cubic In2O3, Al–Mg defect pair (Al_In–Mg_In), charge 0, spin 1/2, on the In site with 6 O at a mean 2.18 Å and the In site with 6 O at a mean 2.19 Å, about C1 symmetry, nucleus: In with 6 O at 2.12 to 2.26 Å, 2.26 Å from the atom with the most spin / PBEsol on HSE06 geometries (remark: a lower, rearranged state exists; the isotropic part lacks core polarization) / A_iso(¹¹⁵In) -94.3 MHz / axial component of the ¹¹⁵In hyperfine tensor, (A∥ − a_iso)/2 -1.98 MHz